Computed values

## tungsten diphosphide (C2/m, no. 12), uniaxial strain ε = +1.5% along [100]
DFT (r2SCAN) results
longest P bond length in the first coordination shell: 2.763 angstrom
mean ε_trans: -0.289 %